DFT results

fluorite NpO2 was studied in DFT (r2SCAN), where its magnetisation equals 0.87 T.

Within r2SCAN+U, Co1 Fe3 Mn2 O24 P6 in P1, triclinic is found to have a magnetisation of 0.027 T.

F6 Sn1 W1 in C2/c, monoclinic was studied in r2SCAN+U, where its magnetisation equals 0.19 T.

Within DFT (r2SCAN), Fe1 Mn3 Sc2 in Cmcm, orthorhombic is found to have a magnetisation of 0.42 T and a spin polarisation at Fermi level of -1 %.

Within DFT (r2SCAN), In2 Pd1 Sr8 in C2/m, monoclinic is found to have a magnetisation of 0.018 T and a spin polarisation at Fermi level of 21 %.

Within DFT (r2SCAN), type IV KGdP4O12 is found to have a magnetisation of 0.34 T.

Within DFT (r2SCAN), Ti6PdSn in Pm-3 is found to have a magnetisation of 0.043 T and a spin polarisation at Fermi level of -7 %.

Ir3 Ni1 in R-3m, rhombohedral was studied in DFT (r2SCAN), where its magnetisation equals 0.16 T and its spin polarisation at Fermi level equals -23 %.

Within DFT (r2SCAN), O2 Rb1 Yb1 in R-3m, rhombohedral is found to have a magnetisation of 0.18 T.

Mn1 V1 Zr1 in Imma, orthorhombic was studied in DFT (r2SCAN), where its magnetisation equals 0.067 T and its spin polarisation at Fermi level equals 21 %.

Within DFT (r2SCAN), Ga3 Pt12 W1 in P4/mmm, tetragonal is found to have a magnetisation of 0.009 T and a spin polarisation at Fermi level of 5 %.

Within r2SCAN+U, Cr1 O4 V1 in C2/m, monoclinic is found to have a magnetisation of 0.51 T.

Cl4 K1 Ti1 in C2/c, monoclinic was studied in r2SCAN+U+rVV10, where its magnetisation equals 0.061 T.

Within DFT (r2SCAN), Co1 Cr1 V2 in P4/mmm, tetragonal is found to have a magnetisation of 0.29 T and a spin polarisation at Fermi level of 75 %.

Cd4 La1 Sr3 in P4/mmm, tetragonal was studied in DFT (r2SCAN), where its magnetisation equals 0.015 T and its spin polarisation at Fermi level equals 4 %.

Tl2PuF6 in Immm was studied in r2SCAN+U, where its magnetisation equals 0.28 T.

Pt5Au in P4/mmm was studied in DFT (r2SCAN), where its magnetisation equals 0.19 T and its spin polarisation at Fermi level equals -13 %.

Within r2SCAN+rVV10, La2Pa2Se7 in Imm2 is found to have a magnetisation of 0.079 T and a spin polarisation at Fermi level of 74 %.

O8 Rb1 S2 U1 in P63/mmc, hexagonal was studied in r2SCAN+U, where its magnetisation equals 0.20 T.

Within r2SCAN+U, BaFeSi4O10 in P4/ncc is found to have a magnetisation of 0.20 T.

Within DFT (r2SCAN), Ni2 O4 Rb5 in P-1, triclinic is found to have a magnetisation of 0.14 T.

Within r2SCAN+rVV10, Cu1 Eu1 Lu1 Te3 in Cmcm, orthorhombic is found to have a magnetisation of 0.49 T.

Within r2SCAN+rVV10, Cs2PuCl4 in I4/mmm is found to have a magnetisation of 0.27 T and a spin polarisation at Fermi level of 98 %.

F7 Sr2 Ti1 in P21/c, monoclinic was studied in r2SCAN+U, where its magnetisation equals 0.087 T.

PaPuP2 in R-3m was studied in DFT (r2SCAN), where its magnetisation equals 0.63 T and its spin polarisation at Fermi level equals -45 %.

C14H12MnN6O6 in P21/c, monoclinic was studied in r2SCAN+rVV10, where its magnetisation equals 0.16 T.

C6H16Cu2F4N2O6P2 in P21/c was studied in r2SCAN+rVV10, where its magnetisation equals 0.067 T.

Within r2SCAN+rVV10, K2CeScSe4 in P2/m is found to have a magnetisation of 0.051 T.

Fe2 Ni3 Pt2 in C2/m, monoclinic was studied in DFT (r2SCAN), where its magnetisation equals 1.22 T and its spin polarisation at Fermi level equals -68 %.

Cr1 Ni12 Ti3 in P4/mmm, tetragonal was studied in DFT (r2SCAN), where its magnetisation equals 0.17 T and its spin polarisation at Fermi level equals 88 %.

Mn5 Ni1 S8 in F-43m, cubic was studied in DFT (r2SCAN), where its magnetisation equals 0.42 T and its spin polarisation at Fermi level equals 99 %.

Within DFT (r2SCAN), O8 Pa3 Th1 in R-3m, rhombohedral is found to have a magnetisation of 0.21 T and a spin polarisation at Fermi level of 97 %.